DFT results

With r²SCAN, we obtain for trigonal Ta2TiC3 (P-3m1) a volume per atom of 10.8 Å^3/atom.